Simulation summary

formula; space group; case; theory; remark; largest shift of a host atom [Å]
SiO2; Fddd; neutral H interstitial, 36-atom cell; r2SCAN; doubtful: the cells may differ in a second way, such as a distortion that only some of them made, so their differences needn't come from the stated change; 0.317
trigonal Cs₃SbAsI₉; P3m1, No. 156; neutral interstitial H (Hᵢ), simulation box of 28 atoms; PBE; -; 0.932
rhombohedral Al₄CuRu; R3̄m, No. 166; neutral interstitial H (Hᵢ), simulation box of 24 atoms; PBEsol; -; 0.098
tsumoite (bismuth monotelluride); -; neutral interstitial O (Oᵢ), simulation box of 36 atoms; PBE+D3(BJ); -; 0.574
hexagonal ordered W₀.₅Mo₀.₅N; P6₃/mmc, No. 194; neutral interstitial O (Oᵢ), simulation box of 32 atoms; PBE; -; 0.318
CsAlBr4; Pnma; neutral Br interstitial, 24-atom cell; PBE; -; 1.301
fluorite-type LuH2; Fm-3m; neutral C interstitial, 24-atom cell; r2SCAN; -; 0.160
HfSnSe4; P-3m1; neutral H interstitial, 24-atom cell; PBE+D3(BJ); -; 0.357
orthorhombic ruthenium diboride; Pmmn, No. 59; neutral interstitial H (Hᵢ), simulation box of 24 atoms; r2SCAN; -; 0.031
delafossite silver indium oxide; -; neutral interstitial H (Hᵢ), simulation box of 28 atoms; PBE; -; 0.644
rhombohedral AlInNSb; R3m, No. 160; neutral interstitial Al (Alᵢ), simulation box of 28 atoms; PBE; -; 1.657
hexagonal Zn₂CdO₃; P6₃mc, No. 186; neutral interstitial Cd (Cdᵢ), simulation box of 36 atoms; PBEsol; -; 1.691